DFT results

* C2H3KN4O4 (P21/c): r2SCAN+rVV10 C44 14.8 GPa, C55 13.3 GPa, C66 13.0 GPa, C15 2.6 GPa, C25 -1.6 GPa, C35 0.2 GPa
* Cu6GeMoS8 (P63mc, #186): r2SCAN shifted to the HSE06 gap theoretical onset–gap separation (E_onset − E_gap) 0.13 eV, direct absorption onset at α = 10 μm⁻¹ 2.30 eV, optical absorption coefficient for vertical transitions at a wavelength of 589 nm 6.5 per μm, ideal solar cell efficiency η (thickness L = 0.5 μm, direct absorption) 22.3 %
* AuSr2Ba2 (P4/mmm, #123): DFT (r2SCAN) 450 nm reflectance 50 %, 550 nm reflectance 56 %, 633 nm reflectance 63 %, 650 nm reflectance 60 %
* RbTa(PO4)2 (C2/m): DFT (r2SCAN) Rb-site Vzz 2.90 ×10²¹ V/m², η of the EFG at Rb 0.90, magnitude of CQ(Rb) 9.36 MHz, highest Rb NQR frequency 5.27 MHz, Ta-site Vzz -7.12 ×10²¹ V/m², η of the EFG at Ta 0.78
* MnCoRb2Cl6 (R-3m, #166): r2SCAN+U total magnetic moment per atom 0.20 μB/atom
* ZnZr2N (R-3m, #166): DFT (r2SCAN) (remark: metallic, and in good metals electrons carry most of the heat) electronic part of the thermal conductivity at 300 K derived from the electrical resistivity via the W–F law 19 W m⁻¹ K⁻¹, Pugh ratio (K/G) 1.83, speed of longitudinal sound waves 5.90 km s⁻¹, S-wave velocity VS 3.32 km s⁻¹, average sound velocity 3.69 km s⁻¹, Debye characteristic temperature 436 K, glass limit of κ_lat 1.1 W m⁻¹ K⁻¹
* RbAg5Cl8 (P-1): r2SCAN+rVV10 Rb-site Vzz 3.55 ×10²¹ V/m², η of the EFG at Rb 0.84, magnitude of CQ(Rb) 11.5 MHz, highest Rb NQR frequency 6.37 MHz
* ScNiAs2 (I4/mmm): DFT (r2SCAN) bulk resistivity times mean free path along the axis where the product is largest 63.9 ×10⁻¹⁶ Ω m²